CaF2-type PtAl2, (110) surface plane, 8.3 Å thick by r2SCAN meta-GGA => mean distance to the nearest neighbour 2.494 Å, distance between the film's outermost nuclei 6.060 Å, shortest distance between two atoms 2.490 Å
O1 Zn1, film, in (10-10) orientation,, thickness of about 11 Å, with substitution of the outermost Zn by Ni by GGA-PBEsol => largest spin moment on one atom 1.457 μB
Li1 O4 Ti2 [Imm2, orthorhombic] by GGA-PBEsol => lattice constant a 3.798 Å, lattice constant b 4.017 Å, lattice constant c 8.981 Å, density 4.039 g/cm³, mean distance to the nearest neighbour 1.945 Å, shortest distance between two atoms 1.936 Å
alpha-Pt2Si by DFT-LDA (remark: doubtful: it includes the strain energy of another functional's geometry) => formation energy -0.72 eV per atom [experimental value: formation enthalpy = -213.4 kJ/mol]
Ge2BiSbTe5 [Cm] by PET-OMat-S (machine-learned potential) (remark: without LO-TO splitting) => highest zone-center phonon frequency 168 cm⁻¹
Al2 Ga1 P3 [I-4m2, tetragonal], (100) surface plane, 7.7 Å thick by GGA-PBEsol => calculated band gap 1.23 eV
Hg3 Se5 Te1 Zn3 [P3m1, trigonal], Bi at the Se position (Bi_Se) (site 5 of 5), x_Bi = 20% by r2SCAN meta-GGA => lattice constant a 4.189 Å, lattice constant c 21.98 Å, mean distance from the doped site to its 4 nearest neighbours 2.885 Å, change in volume per atom 3.121 %
ordered InSb0.75As0.25 [P-43m, cubic] by GGA-PBEsol => energy of mixing from InAs and InSb in the F-43m structure 14.84 meV/atom